monoclinic AgHgBiS<sub>3</sub> (Cc) by DFT (r2SCAN) => harmonic average of the effective mass of holes over crystal directions 0.808 m0
rhombohedral Al<sub>2</sub>InGaO<sub>6</sub> (R3) by DFT (PBE) (remark: doubtful) => harmonic average of the effective mass of holes over crystal directions 1.727 m0